First-principles data

Calculations on LuSeBr (space group Pmmn) with r²SCAN+D4 yield a volume of 29.6 Å³/atom. Calculations on NaIn(CO3)2 (space group P2/c) with HSE06 hybrid DFT yield a volume of 11.8 Å³/atom.